Crystal	Symmetry	Theory	Anisotropy constant K calculated with the PBEsol functional [MJ/m³]	Magnetic anisotropy energy per magnetic atom (PBEsol) [meV]	Orbital contribution μ_L to the moment of the most magnetic atom in PBEsol [μB]
tetragonal FeIr4	I4/m, No. 87	PBEsol with spin-orbit coupling in second variation	5.35	2.315	0.10